First-principles data

LDA (VWN) predicts that MgHg₂Te₃ [Imm2] (at 4 GPa) has a calculated Eg of 0.27 eV.

DFT-HSE06 gives calcium pyroarsenate [C2/m] (on the lattice of Ca2Ta2O7) a calculated Eg of 4.96 eV.

PET-OMat-S (machine-learned potential) predicts that CdInAlSe₃Te [P1] (+3.6% uniaxial strain along [100]) has a V/N of 30.5 Å³ per atom.

DFT-r2SCAN predicts that Ga2AlIn5N8 [P1] has a theoretical density of 6.457 g/cm^3, a mean distance to the closest neighbouring atom of 1.993 Å, an a-axis lattice constant of 5.486 Å, a unit-cell parameter b of 5.869 Å, a cell parameter along the c axis of 6.809 Å and an average bond length from Al to its 4 closest atoms of 1.915 Å.

DFT-HSE06 predicts that gallium niobate [Pnc2] has a calculated Eg of 4.71 eV.

PBEsol+SOC gives Ni₇Ag [Fm3̄m] (on the lattice of Pd7Ag) a net spin moment of 0.59 Bohr magnetons per atom.

MACE-MPA-0 (machine-learned potential) gives Pd₂CuAl₃ [P3̄m1] (remark: without LO-TO splitting) a highest phonon wavenumber at q = 0 (without LO–TO splitting) of 278 cm-1.

MACE-MPA-0 (machine-learned potential) predicts that Sr₂RuHgO₆ [C2/m] (on the lattice of Sr2RuZnO6) (remark: without LO-TO splitting) has a highest phonon wavenumber at q = 0 (without LO–TO splitting) of 708 cm-1.